DFT results

* rock-salt AgCl (space group Fm-3m): PBEsol computed band gap 0.94 eV; vs experiment: band gap 3.27 eV (indirect)
* orthorhombic Li₃La₃Si₄ (space group No. 38): r2SCAN+D3(BJ) density of states within about 0.4 eV of the Fermi level 0.522 states/eV per atom